Q: What does HSE06 give for a near-interface Si dangling bond with one Si–Si and two Si–O back bonds in a stack of SiO2 on Si0.75Ge0.25(110) coherently strained to Si (1.4 Å into the amorphous SiO2 from interface 1, total charge 0, reaction: Si• + NH3 → Si-NH2 + H) (remark: one path at one site in one model; the bonds that change differ from those named; the released atom ends up bonded, not free; only one step of a longer route, starting from an intermediate; not checked against measurements)?
A: The E_TS relative to neutral DB + NH3(g) is 0.57 eV.

Q: What does LC-ωPBE give for an unsaturated bond on a Si atom bonded to three O atoms, close to the interface of SiO2 on Si(110) (4.3 Å into the amorphous SiO2 from interface 2, total charge 0, reaction: Si• + NH3 → Si-NH2 + H) (remark: one path at one site in one model; the bonds that change differ from those named; an end point may not be fully relaxed; not checked against measurements)?
A: The E_TS relative to neutral DB + NH3(g) is 0.48 eV and the energy of the final state with respect to the neutral dangling bond plus free NH3 is -0.02 eV.